First-principles data

MgP₂SnS₆, isolated sheet
functional: LDA
calculated band gap: 1.84 eV

tetragonal HfO₂, +2% [001] uniaxial strain
functional: PBEsol
remark: without LO-TO splitting
highest zone-center phonon frequency: 678 cm⁻¹
expt.: unstrained HfO2 (monoclinic, P21/c): highest zone-centre phonon = 774 cm⁻¹ (highest Raman-active mode, Raman spectroscopy)